DFT results

DFT-PBE predicts that a neutral Ta vacancy in TaNbO5 [P21/m] (28-atom cell, from the pure elements) has an E$_f$ of 13.3 eV.

PET-MAD-S 1.6 (machine-learned potential) predicts that a neutral vacant C site (Va$_{\mathrm{C}}$) in CSi$_9$ [I-4m2] (50-atom simulation cell, C-rich chemical potentials) has an E$_f$ of 0.4 eV.

PBEsol+D3 predicts that neutral interstitial H (H$_{\mathrm{i}}$) in digallium pentatelluride [I4/m] (28-atom simulation cell, Te-rich chemical potentials) (remark: doubtful: it includes the strain energy of another functional's geometry) has an E$_f$ of 0.9 eV.

PET-OMAD-S (machine-learned potential) predicts that a neutral Si-on-Se antisite in a sheet of HgSiCSe (under +1.5% of biaxial strain in its plane, 36-atom cell, from the pure elements) has an E$_f$ of 0.6 eV.

PBE+D3(BJ) gives a neutral C vacancy in 3C-SiC [F-43m] (54-atom cell, Si-rich) (remark: doubtful: it includes the strain energy of another functional's geometry) an E$_f$ of 4.2 eV.

DFT (LDA) predicts that a neutral vacant O site (Va$_{\mathrm{O}}$) (site 3 of 3) in θ-aluminum(III) oxide (30-atom simulation cell, O-rich chemical potentials) (remark: doubtful: it includes the strain energy of another functional's geometry) has an E$_f$ of 7.5 eV.

DFT-PBEsol predicts that a neutral vacant Te site (Va$_{\mathrm{Te}}$) in PdTeSe [P3m1] (27-atom supercell, elemental reference states) has an E$_f$ of 1.9 eV.

PET-OMat-S (machine-learned potential) predicts that a neutral Sr vacancy in cubic Laves phase SrPd2 [Fd-3m] (24-atom cell, Pd-rich) has an E$_f$ of -0.3 eV.

PBE+D3(BJ) gives a neutral Ti vacancy in TiSnS2Te2 [P3m1] (24-atom cell, from the pure elements) an E$_f$ of 3.9 eV.

DFT-PBEsol gives a neutral vacant S site (Va$_{\mathrm{S}}$) (site 2 of 4) in ordered SnS$_{1.25}$Se$_{0.75}$ [Cm] (24-atom supercell, elemental reference states) an E$_f$ of 1.5 eV.

DFT-PBEsol predicts that neutral interstitial H (H$_{\mathrm{i}}$) in marcasite ferrous disulfide [Pnnm] (48-atom simulation cell, Fe-rich chemical potentials) has an E$_f$ of 1.8 eV.

r2SCAN+D3(BJ) gives a neutral vacant Hf site (Va$_{\mathrm{Hf}}$) (next to 3 Se and 3 Te) in HfTaSe$_3$Te [Pm] (24-atom supercell, elemental reference states) an E$_f$ of 3.9 eV.

DFT-PBEsol gives neutral interstitial N (N$_{\mathrm{i}}$) in L11 PtCu [R-3m] (32-atom simulation cell, Cu-rich chemical potentials) (remark: doubtful: it includes the strain energy of another functional's geometry) an E$_f$ of 2.3 eV.

PET-OMat-S (machine-learned potential) gives neutral Ti on the Hf site (Ti$_{\mathrm{Hf}}$) in hafnium titanium nitride (HfTiN) [Cmmm] (24-atom supercell, elemental reference states) an E$_f$ of 0.1 eV.

DFT-PBE gives a neutral vacant Sn site (Va$_{\mathrm{Sn}}$) (site 2 of 3) in ordered Sn$_{0.375}$Si$_{0.125}$Ge$_{0.5}$ [Cm] (32-atom supercell, elemental reference states) an E$_f$ of 1.7 eV.

DFT-r2SCAN gives neutral In on the Ag site (In$_{\mathrm{Ag}}$) in φ-AgIn$_2$ (24-atom simulation cell, Ag-rich chemical potentials) (remark: doubtful: it includes the strain energy of another functional's geometry) an E$_f$ of 0.3 eV.

DFT-PBE gives a neutral Si vacancy (next to 3 Mo, 2 Si and 4 Ti) in TiMoSi2 [Pmn21] (32-atom cell, from the pure elements) an E$_f$ of 2.1 eV.

DFT-r2SCAN gives a neutral Sn vacancy in Cd2SnGeO6 [R3] (40-atom cell, from the pure elements) an E$_f$ of 10.4 eV.

DFT-PBEsol gives a neutral Br vacancy in Cs3RbBr2I2 [R-3m] (32-atom cell, from the pure elements) an E$_f$ of 4.1 eV.

MACE-MPA-0 (machine-learned potential) predicts that the neutral Al self-interstitial (Al$_{\mathrm{i}}$) in InAlNSb [R3m] (28-atom supercell, elemental reference states) has an E$_f$ of 0.4 eV.

MACE-MPA-0 (machine-learned potential) predicts that a neutral vacant Ru site (Va$_{\mathrm{Ru}}$) (site 1 of 2) in titanium ruthenium iridium oxide (TiRu$_2$IrO$_8$) [Cmm2] (24-atom supercell, elemental reference states) has an E$_f$ of 3.1 eV.

DFT (LDA) predicts that a neutral vacant Pb site (Va$_{\mathrm{Pb}}$) in β-plumbous oxide [Pbcm] (32-atom simulation cell, Pb-rich chemical potentials) (remark: doubtful: it includes the strain energy of another functional's geometry) has an E$_f$ of 3.7 eV.

r2SCAN+rVV10 predicts that neutral Ga on the Al site (Ga$_{\mathrm{Al}}$) in indium gallium aluminum phosphide (InGaAlP$_3$) [P3m1] (24-atom supercell, elemental reference states) (remark: doubtful: it includes the strain energy of another functional's geometry) has an E$_f$ of 0.5 eV.

MACE-MPA-0 (machine-learned potential) predicts that a neutral vacant O site (Va$_{\mathrm{O}}$) (next to 1 Sc and 1 Ta) in barium scandium tantalum oxide (Ba$_2$ScTaO$_6$) [P4/mmm] (30-atom supercell, elemental reference states) has an E$_f$ of 6.1 eV.

DFT-PBEsol gives a neutral vacant Cd site (Va$_{\mathrm{Cd}}$) in wurtzite cadmium monosulfide [P6$_3$mc] (36-atom simulation cell, S-rich chemical potentials) an E$_f$ of 2.8 eV.

DFT-r2SCAN predicts that a neutral vacant Pb site (Va$_{\mathrm{Pb}}$) in barium lead oxide [Imma] (30-atom supercell, elemental reference states) has an E$_f$ of 8.4 eV.

DFT-r2SCAN predicts that a neutral vacant Al site (Va$_{\mathrm{Al}}$) in cubic aluminum monophosphide (54-atom simulation cell, P-rich chemical potentials) has an E$_f$ of 4.0 eV.

PET-OMat-S (machine-learned potential) gives a neutral vacant O site (Va$_{\mathrm{O}}$) (site 2 of 2) in silicon(IV) oxide [P6$_3$22] (36-atom simulation cell, Si-rich chemical potentials) an E$_f$ of 1.1 eV.

DFT-PBE predicts that a neutral vacant Mg site (Va$_{\mathrm{Mg}}$) in ordered Mg$_{0.5}$Zn$_{0.5}$Se [R-3m] (28-atom supercell, elemental reference states) (remark: doubtful: it includes the strain energy of another functional's geometry) has an E$_f$ of 3.3 eV.

DFT-PBE gives a neutral vacant As site (Va$_{\mathrm{As}}$) (next to 4 In) in In$_3$GaP$_2$As$_2$ [Pmm2] (32-atom supercell, elemental reference states) (remark: doubtful: it includes the strain energy of another functional's geometry) an E$_f$ of 1.8 eV.

DFT-r2SCAN gives a neutral vacant O site (Va$_{\mathrm{O}}$) (site 2 of 5) in barium zirconium tin oxide (Ba$_4$Zr$_3$SnO$_{12}$) [P4/mmm] (40-atom supercell, elemental reference states) an E$_f$ of 7.0 eV.

DFT-PBE gives neutral interstitial Li (Li$_{\mathrm{i}}$) in manganous oxide [R-3m] (28-atom simulation cell, O-rich chemical potentials) (remark: doubtful: it includes the strain energy of another functional's geometry) an E$_f$ of 2.7 eV.